W substituting for Ti at the (011) twin boundary in C54 TiSi2 (0.88 solute atoms per nm², with a the shortest axis and c the longest) was studied in r2SCAN (remark: not checked against measurements; the solute's site lies off the boundary plane), where its ΔE_seg, most stable site, referenced to the like site in bulk TiSi2 (negative for binding) equals 0.09 eV.